Simulation summary

Compound	Space group	Functional	Remark	Formation energy from the elements [eV/atom]
YZrB4	Immm	vdW-DF-cx	doubtful: it includes the strain energy of another functional's geometry	-0.86
W2Al2S7O	Imm2, No. 44	AM05	-	-0.75
BAl3AsSb3	R3m, No. 160	HSE06 hybrid DFT	-	-0.08
CsH2As	C2, No. 5	DFT (PBEsol)	-	-0.26
CdZn3S3Se	R3m	PET-OMat-S+D3(BJ) (machine-learned potential)	-	-0.76
MgCd2Zn5O8	P3m1, No. 156	r2SCAN meta-GGA	-	-1.64
CoAl5	Pmmm, No. 47	HSE06 hybrid DFT	-	-0.03
Hf3CuAl3Si2	P-62m, No. 189	TPSS	-	-0.56
In3GaN2As2	Cmm2, No. 35	DFT (PBEsol)	-	0.05
AcLu3O4Se2	Cm, No. 8	r2SCAN meta-GGA	-	-3.29
Na2LiSb	P6_3/mmc, No. 194	PET-MAD-S 1.6+D3(BJ) (machine-learned potential)	-	-0.66
Sr3CaCl4Br4	Cm, No. 8	optB88-vdW	-	-2.63
Cu2CdSiO4	C2/m	r2SCAN meta-GGA	-	-1.47
Co2SbAsS2	P2_1, No. 4	DFT (PBEsol)	-	-0.49
TiPtRu2	P4/mmm, No. 123	PET-OMat-S (machine-learned potential)	-	-0.47
La2GaGe	Fm-3m, No. 225	DFT (PBEsol)	-	-0.62
In4PAs2Sb	P-4m2	PET-OMat-S (machine-learned potential)	-	-0.18
Ta5V3W2Ru2	I4mm, No. 107	r²SCAN+SOC	-	-0.21
HfVNi2Ge4	P4mm, No. 99	r²SCAN+rVV10	doubtful: it includes the strain energy of another functional's geometry	-0.37
IrO3 (iridium trioxide)	R-3c, No. 167	vdW-DF	doubtful: it includes the strain energy of another functional's geometry	-0.78
MgCdZn2Te4	P-4m2, No. 115	DFT (PBEsol)	-	-0.48
BaAgAsSe3	P2_1/m, No. 11	DFT (PBEsol)	-	-0.75
InGaAlP3	P6_3mc, No. 186	DFT (PBEsol)	doubtful: two programs disagree under PBEsol	-0.36
CuGa2S4	I-4	DFT (PBEsol)	-	-0.54
Hf2Ta2C3N	Pmmm, No. 47	HSE06 hybrid DFT	-	-1.05
GaTiO	P4/nmm, No. 129	OFR2	-	-1.23
YScTi	I4mm, No. 107	optB88-vdW	-	0.16
TaNi2Cu	I4/mmm, No. 139	HSE06 hybrid DFT	-	-0.15
Zn2SnSiAs3P	P1, No. 1	r2SCAN meta-GGA	-	-0.28
HfMg5	Cmmm, No. 65	vdW-DF3-opt2	-	0.11
PtAg5	P-6m2, No. 187	DFT (PBEsol)	-	0.00
Zn3GaAlO6	R3m, No. 160	DFT-LDA	-	-2.07